Calculated properties

According to DFT-r2SCAN, the scandium lanthanum silicide ScLaSi$_{2}$ in Amm2 has a cell volume per atom of 22.4 Å³/atom. According to PET-MAD-S 1.6 (machine-learned potential), Ag$_{2}$F$_{2}$SeSr$_{2}$Te in P4mm has a shear modulus (VRH average) of 24.46 GPa, a Hill-averaged Young's modulus of 63.91 GPa, a C$_{11}$ of 97.75 GPa, a C$_{12}$ of 32.56 GPa, a C$_{13}$ of 43.25 GPa and a C$_{33}$ of 66.18 GPa. According to MACE-MPA-0 (machine-learned potential), the copper indium gallium oxide CuInGa$_{4}$O$_{8}$ in F$\bar{4}$3m has a shear modulus (VRH average) of 56.89 GPa, a Hill-averaged Young's modulus of 151.5 GPa, a C$_{11}$ of 196.5 GPa, a C$_{12}$ of 126.1 GPa, a C$_{44}$ of 78.48 GPa and a max. Γ phonon freq. (computed cell) of 648.0 cm⁻¹. At the DFT-HSE06 level, As$_{6}$Ga$_{5}$In$_{2}$Sb in R3m shows a cell volume per atom of 25.3 Å³/atom.